At the r2SCANh level, Li2ZnAl2S5 (#4) shows a net moment of 0.00 μB per atom.

At the HSE06 level, K2Zr(BO3)2 (#166) shows a computed least direct gap of 5.34 eV, a density of 3.32 g/cm³ and an energy above competing phases of -23 meV/atom.

According to r²SCAN, Ta2ReIr5B (#129) has a shear modulus of 175 GPa and a Young's modulus of 447 GPa.

According to PBE, Hg2GeTe4 (I-42m) has a density of 6.48 g/cm³, an energy above competing phases of 93 meV/atom, a cohesive energy of 2.00 eV/atom and a states at Fermi level of 0.14 per eV per atom.

According to HSE06, MoKrCl3 (#194) has a computed band gap of 3.06 eV.

At the r²SCAN level, Sr2BiH (#129) shows a density of 5.66 g/cm³, an energy above competing phases of -23 meV/atom and a cohesive energy of 3.04 eV/atom.

At the r2SCAN+rVV10 level, FeTiO4 (#65) shows an energy of formation of -2.36 eV per atom.

At the r²SCAN level, YbNiH3 (Pm-3m) shows a volume of 8.5 Å³ per atom.